anisotropic Eliashberg theory in PBEsol gives RaSr in Pm-3m a Tc obtained by solving the anisotropic Eliashberg equations of 0.0 K.
Experiment gives Ir2La (Fd-3m) a superconducting temperature of 0.48 K. anisotropic Eliashberg theory in PBEsol predicts that Ir2La in Fd-3m has a Tc obtained by solving the anisotropic Eliashberg equations of 0.0 K.
In experiments on CuSn (amorphous, metallic glass), the superconducting temperature is 3.01 K. anisotropic Eliashberg theory in PBEsol predicts that NiAs-type CuSn in P63/mmc has a Tc obtained by solving the anisotropic Eliashberg equations of 0.0 K.
anisotropic Eliashberg theory in PBEsol gives Mg3Pd2Bi in P4/mmm a Tc obtained by solving the anisotropic Eliashberg equations of 0.7 K.
anisotropic Eliashberg theory in PBEsol predicts that AuBiTi6 in Pm-3 has a Tc obtained by solving the anisotropic Eliashberg equations of 0.3 K.
anisotropic Eliashberg theory in PBEsol predicts that H3Na2Pt in Immm has a Tc obtained by solving the anisotropic Eliashberg equations of 0.2 K.
anisotropic Eliashberg theory in PBEsol gives Al2Mg in Fd-3m a Tc obtained by solving the anisotropic Eliashberg equations of 1.0 K.
anisotropic Eliashberg theory in PBEsol gives Ba5Ga in P4/mmm a Tc obtained by solving the anisotropic Eliashberg equations of 2.7 K.